Calculated properties

Task: estimate the RPBE result for Co substituting for Si at the Σ5 (210)[001] symmetric tilt grain boundary in fluorite NiSi<sub>2</sub> (solute coverage of one atom per 1.30 nm²) (remark: not checked against measurements).
Answer: E<sub>seg</sub>,min (from a substitutional site in bulk NiSi<sub>2</sub>, negative if bound) -0.58 eV

Q: What does a mean-field microkinetic model on rev-vdW-DF2 (worse than guessing on published processes) give for thermal ALD of TiSi2 on Si/Ti-terminated C54-TiSi2(131) (axes a < b < c) from Ti(N(CH3)2)3Cp, then SiHCl3, then H2 (doses: 10 Pa for 2 s then 100 Pa for 10 s then 100 Pa for 10 s, with 5 s purges) (remark: this model missed its lab check; the precursor already loosens a ligand as it lands; the model has no sink for the precursor's carbon, so any that stays limits growth; some by-products' volatility is assumed; saturation is unsure, as dense layers rebuild the surface; etching, with solid TiN favoured; that may be false, as this functional puts deposition too far uphill; etching may be this functional's error)?
A: The net number of Si atoms deposited per unit area per cycle at 400 °C is -1.0 atoms/nm² and the net number of Ti atoms deposited per unit area per cycle at 400 °C is -0.50 atoms/nm².